crystal & symmetry & method & shear modulus (Hill average) [GPa] & Young's modulus (Hill average) [GPa] & highest zone-centre vibration of the computed cell [cm⁻¹] & energy of mixing from Ba2Sr2Zn and La2Sr2Zn in the I4/mmm structure [meV/atom] & Poisson's ratio (Hill average) & longitudinal speed of sound in a polycrystal [km/s] \\
\hline
BaLaSr2Zn & Cmcm & SevenNet-l3i5 (machine-learned potential) & 9.78 & 24.93 & 115.9 & 32.37 & 0.274 & 2.814 \\